First-principles data

| formula | space group | system | functional | remark | result |
|---|---|---|---|---|---|
| diamond cubic Si | Fd-3m | interstitial Ge, net spin 1 μB at charge +1 and 0 μB at charge 0, in a metastable form at charge +1 | DD-r²SCAN + one-dimensional multiphonon theory with HSE06 coupling | one charge is never the lowest (negative U); one vibration describes it poorly; from an extrapolated curve; other routes probably dominate; such values missed their lab check badly, and real capture can be far faster | σ$_n$ (direct multiphonon, 300 K, q = +1) 3.4e-19 cm² |
| reaction W((CH3)3CN)2(N(CH3)2)2* + O* → W(CH3C(CH2)(CH3)N)((CH3)3CN)(N(CH3)2)2* + OH* on W(110) | - | - | rev-vdW-DF2 | - | breaking C-H bond distance at the TS 1.46 angstrom; forming H-O bond distance at the TS 1.23 angstrom; magnitude of the TS imaginary frequency with the slab atoms held fixed 1291 cm-1; net Bader charge on the adsorbate in the activated complex -2.34 e; ZPE correction to E$_a$,fwd -0.16 eV |
| Re adatom on suspended graphene with a 5-7 tilt grain boundary (misorientation angle 21.8°) | - | - | HSE06+rVV10 on r²SCAN+rVV10 geometries | the same calculation in r2SCAN+rVV10 missed its lab check; a second code binds it more weakly | E$_{ads}$ at the most favorable site, referenced to the isolated atom, positive for binding 0.53 eV; transition-state energy relative to the isolated atom, for passage through the sheet 2.98 eV |
| fluorite calcium fluoride | - | O-on-F substitution next to a H interstitial defect (O$_{F}$–H$_{i}$), most favourable atomic arrangement for each defect charge | DFT-r2SCAN | not checked against measurements | Ω$_{rel}$ for q = +1 with E$_F$ at the valence-band maximum 7.3 Å^3; defect relaxation volume in charge state +1 at E$_F$ = E$_{CBM}$ 18.1 Å^3 |
| amorphous SiO$_2$ surface with an OH density of 4.1 nm⁻² | - | reaction O-H* + RuO4 → O-RuO3(OH)* at a full inhibitor layer of 2,2,6,6-tetramethyl-3,5-heptanedione (enol) (bound by Hthd + OH* → C11H19O2* + H2O; 1.4 per nm²), surface cell area 1.45 nm², p = 10 Pa | transition-state theory on r²SCAN+rVV10 | not checked against measurements; one patch of a glass that a learned potential made; the product can fall back, so it assumes a further step that takes 1 s; the reference layer relaxed to a lower form; the slab has a lower form; with estimated vibrations | common logarithm of the net per-site reaction rate in s⁻¹ at 150 °C, competition from other reactions ignored -19.8; common logarithm of the net per-site reaction rate in s⁻¹ at 250 °C, competition from other reactions ignored -18.3; common logarithm of the net per-site reaction rate in s⁻¹ at 350 °C, competition from other reactions ignored -17.3 |
| thermal TaSi$_2$ ALD with the tantalum precursor Ta((CH$_3$)$_3$CN)(N(CH$_3$)$_2$)3 pulsed before the co-reactant SiH$_3$Cl on silicon-terminated TaSi$_2$(10$\bar{1}$2) | - | doses: 10 Pa for 2 s then 100 Pa for 10 s, with 5 s purges | a mean-field microkinetic model on r²SCAN+rVV10//rev-vdW-DF2 (worse than guessing on published processes) | this model missed its lab check; growth from the precursor alone may be false; the model has no sink for the precursor's carbon, so any that stays limits growth; some by-products' volatility is assumed; saturation is unsure, as dense layers rebuild the surface; no growth of TaSi2, with solid Si3N4 favoured; that may be false, as this functional puts deposition too far uphill; not yet steady | net Si gain per ALD cycle at a substrate temperature of 300 °C 0.0095 atoms/nm²; net Ta gain per ALD cycle at a substrate temperature of 300 °C 0.00 atoms/nm²; net Si gain per ALD cycle at a substrate temperature of 400 °C 0.0066 atoms/nm²; net Ta gain per ALD cycle at a substrate temperature of 400 °C 0.00 atoms/nm² |
| a-GaZnO (Ga:Zn = 1:1) | - | Ga atom (with a share of the trapped electrons; neighbours O at 1.83, 1.85 and 1.92 Å; nearest metal Zn at 2.51 Å; 1.6 Å from the defect) at an O vacancy holding one H (charge -1; as H on metal; the missing O was bonded to 2 Ga and 2 Zn; nearest metals Ga at 1.5 Å, Ga at 1.6 Å, Zn at 1.9 Å, Zn at 2.4 Å and Zn at 2.9 Å) | HSE06 on r²SCAN geometries | such values missed their lab check; a learned potential made the glass; metals trap two of the electrons, and in HSE06 such forms are almost never as stable as charge +1 | ⁷¹Ga QCC (C_Q) 19.5 MHz; EFG asymmetry parameter η 0.49 |
| tetragonal molybdenum disilicide | I4/mmm | free-standing (001) nanofilm (thickness 1.17 nm), slab of 9 atomic layers cleaved to leave Si 1.29 Å above the underlying Mo plane on each face, upper face carrying an ordered array of 9.7 F adatoms per nm² | DFT-r2SCAN | - | z(F) − z(highest film atom) 1.60 angstrom; smallest F adatom–Si nearest-neighbour separation 1.60 angstrom |
| amorphous Mo$_{65}$P$_{35}$ (a-Mo$_{65}$P$_{35}$) | - | formed by rapid cooling of the melt | DFT-PBEsol | a learned potential made the glass | DOS(E$_F$) 0.69 states/(eV atom) |
| polar o-HfO$_2$ co-doped on the cation sublattice with Gd (3.12%) and Ta (3.12%) | - | zero stress, single Hf$_{30}$GdTaO$_{64}$ SQS, lowest-energy unconstrained switching path found, 32 f.u. reversed | r²SCAN+rVV10 | not checked against measurements | activation barrier for ferroelectric switching 58.6 meV per formula unit |
| V_Al–O_N complex at the 180° (10$\bar{1}$0) domain wall in wurtzite AlN | - | inversion boundary IDB* with zigzag structure, defect charge state -2, located at (0.333, 0.667, 0) and (-0.333, 0.333, 0) of the paraelectric parent cell, periodic wall area 93 Å² per defect, wall moved without bending | HSE06 on r²SCAN+rVV10 geometries | not checked against measurements; uncorrected for its images' field, which can attract the wall | overall migration barrier of the domain wall past the defect in the easier direction 3.721 eV; overall migration barrier of the domain wall past the defect in the harder direction 3.932 eV |
| amorphous In-Ga-Zn oxide (In:Ga:Zn = 1:1:2) | - | O atom (neighbours Zn at 1.96 Å (which has 4 O), Zn at 1.98 Å (4 O), Zn at 2.01 Å (4 O), In at 2.20 Å (6 O); 2.57 Å from the defect) at an O vacancy (charge 0; the missing O was bonded to 1 Ga and 3 Zn; nearest metals Ga at 1.4 Å, Zn at 1.7 Å, Zn at 2.0 Å, Zn at 2.2 Å and In at 2.9 Å) | DFT-r2SCAN | not checked against measurements; a learned potential made the glass; with the core hole its sign may differ | ΔE$_B$(O 1s, initial state) with respect to the pristine-film O average 0.08 eV; initial-state O 1s core-level shift (CLS) from the same atom's binding energy in the pristine structure 0.45 eV |
| HF adsorbate on Ge(111) with a complete Ge–H termination layer | - | molecularly adsorbed at 0.80 per nm² | rev-vdW-DF2//r²SCAN+rVV10 | not checked against measurements | binding energy to the surface (negative if bound) -0.14 eV |
| pair of neutral Cd and Bi atoms in vacuum | - | collision: head-on, energy: CM frame, electronic state: lowest found | scalar-relativistic PBE0 | not checked against measurements; lacks spin-orbit coupling, which matters here | closest-approach distance at 1 eV 2.351 angstrom; closest-approach distance at 3 eV 2.114 angstrom; closest-approach distance at 10 eV 1.839 angstrom; closest-approach distance at 30 eV 1.574 angstrom; closest-approach distance at 100 eV 1.289 angstrom |
| Hf_Si defect at a site 2.1 Å beneath the Ru/Si-terminated (110) surface of CsCl-structured RuSi | - | - | BEEF-vdW on rescaled rev-vdW-DF2 geometries | the same calculation in rev-vdW-DF2 missed its lab check on pure metals | formation energy of substitutional Hf on the Si site (referenced to the elemental solids) -0.47 eV; energy of the impurity at this site relative to the same kind of site 4.2 Å deep (negative means more stable here) -0.13 eV |
| antiparallel bilayer of SnS2 on HfS2 in AbC CbA stacking | - | stacking listed bottom to top, anions in uppercase, layers strained to a common in-plane lattice constant | optB86b-vdW | not checked against measurements | electrostatic potential step Δφ across the slab (vacuum above minus below) 66.0 mV |
| gas-phase ligand exchange NbH3Cp2 + SiH3N(CH3)2 → NbH2(N(CH3)2)Cp2 + SiH4 | - | - | PBE0-D3(BJ)//ωB97X-D3(BJ) | not checked against measurements | ΔH of reaction at 298 K 75.9 kJ mol⁻¹ |
| amorphous 1:3:6 indium-gallium-zinc oxide | - | Zn atom (neighbours O at 1.93, 1.95, 2.03, 2.27 and 2.37 Å; nearest metal Zn at 2.99 Å; 3.49 Å from the defect) at an O vacancy (charge +1; the missing O was bonded to 1 In, 1 Ga and 2 Zn; nearest metals Ga at 1.8 Å, In at 2.0 Å, Zn at 2.1 Å, Zn at 2.1 Å and Zn at 3.5 Å) | DFT-r2SCAN | a learned potential made the glass; this form is never the stable one in HSE06 | local s spin magnetization inside the PAW sphere 0.003 electrons; atomic p spin population (PAW sphere) 0.003 electrons; on-site d spin population (PAW sphere) 0.001 electrons |
| bare Ag(111) | - | ordered monolayer of the thiol C12H26S (R-SH → RS* + ½ H2, R = dodecyl), 3.97 molecules per nm², 2 per cell | rev-vdW-DF2 | not checked against measurements; without the metal adatoms that real thiolates bind | monolayer formation energy per molecule from the uncoated substrate and the vapor (negative values favorable) -1.62 eV; area-normalized reaction energy with respect to the uncoated substrate and the vapor (negative values favorable) -6.5 eV/nm² |
| antipolar orthorhombic (Pbca) Hf0.5Zr0.5O2 with Sn on 12.5% of the cation sites | - | stress-free, one quasi-random Hf14Zr14Sn4O64 cell | r²SCAN+rVV10 | - | cell volume per cation 33.18 Å^3 |
| low-density a-InGaZnO$_4$ model with ρ = 4.75 g·cm⁻³ | - | Ga atom (bonded to 4 O; 3.17 Å from the defect) at interstitial H (charge -1; as H on metal; nearest metals Ga at 1.5 Å, In at 3.0 Å, Ga at 3.2 Å, Ga at 3.4 Å and Ga at 3.5 Å) | DFT-r2SCAN | not checked against measurements; a learned potential made the glass; usually not the lowest form at this charge; without the cell's charged background, about 0.2 eV higher per unit of positive charge; with the core hole its sign may differ | ΔE$_B$(Ga 1s, initial state) with respect to the pristine-film Ga average -0.36 eV; initial-state Ga 1s core-level shift (CLS) from the same atom's binding energy in the pristine structure -0.06 eV |
| perovskite-phase BaTiO$_3$ with 1 gallium and 1 niobium co-substituted for titanium in every 8 formula units | - | lowest-energy configuration found, zero stress, space group Cm, pseudocubic axes with a ≤ b ≤ c | DFT (LDA) | not checked against measurements; includes local shifts around the defects | mean polar off-centring of titanium along the a axis 0.047 angstrom; site-averaged Ti polar displacement δ$_b$ 0.047 angstrom; average polar displacement of Ti along c 0.083 angstrom |
| gas-phase formation of HfClF$_3$ and HF from HfF$_4$ and HCl by protonolysis | - | - | PW6B95-D3(BJ)//ωB97X-D3(BJ) | the same calculation in ωB97M-V missed its lab check on transition metals' reaction enthalpies | ΔH of reaction at 298 K 21.1 kJ mol⁻¹ |
| bare MgO(100) slab | - | etch step CHF3(g) → CHF2 (on 1 Mg and 1 O) + F (on 1 Mg) (CHF3 breaking its C-F bond), A$_{cell}$ = 1.41 nm² | r²SCAN+rVV10 | - | highest occupied level of the slab relative to the vacuum level before reaction -5.46 eV; lowest unoccupied level of the slab relative to the vacuum level before reaction -1.39 eV; change in outward dipole moment per cell from the initial surface to the transition state -0.38 e Å |
| a free-standing (001) film of 6 cation layers cut from monoclinic (P21/c) Hf0.5Zr0.5O2 | - | Hf and Zr in alternate planes, at +3% biaxial strain, bare | r²SCAN+rVV10 | the same calculation in HSE06 missed its lab check; the k-mesh can miss a band edge | ionisation energy from the bulk band edge (mean of both faces) 7.47 eV |
| Co(CO)3(NO) adsorbed on Co/Si-terminated CoSi(100) precovered with 20.5 Co per nm² | - | 1.17 nm² cell | rev-vdW-DF2 | an adsorbed state may be short-lived; it may split as it lands | shortest adsorbate-surface Co-Co bond length 2.34 angstrom; shortest C–Co bond length between adsorbate and surface 1.89 angstrom; shortest O–Co bond length between adsorbate and surface 1.97 angstrom; shortest N–Co bond length between adsorbate and surface 1.82 angstrom; longest Co–C bond in the adsorbed species 1.97 angstrom; longest C–O bond in the adsorbed species 1.25 angstrom |
| a-InGaO (In:Ga = 1:2) | - | O vacancy holding two H (charge +1; as two H on metals; the missing O was bonded to 1 In and 2 Ga; nearest metals Ga at 1.8 Å, In at 2.4 Å, In at 3.1 Å, Ga at 3.3 Å and Ga at 3.4 Å) | DFT-HSE06 | not checked against measurements; a learned potential made the glass | E(q) − [E(q+1) + E(q−1)]/2 (positive means charge state q is never stable) 1.84 eV |
| amorphous 2:1:2 indium-gallium-zinc oxide | - | O atom (bonded to 2 In and 1 Ga; 2.68 Å from the defect) at an O vacancy holding one H (charge -1; as H on metal; the missing O was bonded to 3 In and 1 Ga; nearest metals Ga at 1.6 Å, In at 2.2 Å, In at 2.4 Å, In at 2.5 Å and Ga at 3.4 Å) | DFT-r2SCAN | such values missed their lab check; a learned potential made the glass; the structure isn't a minimum in HSE06; it may ionize in a larger cell; metals trap two of the electrons, and in HSE06 such forms are almost never as stable as charge +1 | ¹⁷O QCC (C_Q) 5.41 MHz; EFG asymmetry parameter η 0.29 |
| BMe3 adsorbed on Ir(111), with a quarter layer of O in fcc hollows (2×2) | - | molecularly adsorbed at 0.98 per nm² | r²SCAN+rVV10 | - | shortest bond from adsorbate B to surface O 1.67 angstrom; largest Δd(B-C) on adsorption 0.042 angstrom; largest Δd(C-H) on adsorption 0.012 angstrom |
| clean (110) facet of Mo | - | bis(acetylacetonato)dioxomolybdenum adsorbed, in-plane cell area 1.54 nm² | RPBE//r²SCAN+rVV10 | not checked against measurements; the adsorbed molecule has a nearly broken bond | energy of molecular adsorption, with negative values meaning bound -2.37 eV |
| reactant-complex minimum on the gas-phase potential energy surface for the silylation MoCl$_4$ + SiHCl$_3$ → Mo(SiCl$_3$)Cl$_3$ + HCl | - | spin multiplicity 3 | ωB97X-D3(BJ) | - | H-Cl internuclear distance for the bond formed in going from reactants to products 3.07 angstrom; Mayer bond order of the H–Cl bond formed in the reaction 0.00 |
| tetragonal dititanium nitride | P4$_2$/mnm | Ag diffusing interstitially | HSE06 on r²SCAN geometries | not checked against measurements; a hybrid on so coarse a k-mesh is unreliable in a metal | migration barrier E$_m$ (∥ [001]) 0.43 eV |